Computed values

compound; space group; method; result
AgCo2Ni; P4mm; PBE; formation energy 0.19 eV/atom
ZnCd2Se2Te; P3m1; PBE; "elastic constant C13 28.54 GPa; elastic constant C33 77.15 GPa; elastic constant C44 14.64 GPa; Poisson's ratio (Hill average) 0.329; longitudinal speed of sound in a polycrystal 3.542 km/s; transverse speed of sound in a polycrystal 1.788 km/s"